{"compound": "FeCo4", "space_group": "P-6m2", "method": "SevenNet-0 (machine-learned potential)", "formation energy [eV/atom]": 0.01}
{"compound": "Cs2InBr2Cl3", "space_group": "Fmm2", "method": "PBEsol", "formation energy [eV/atom]": -1.59}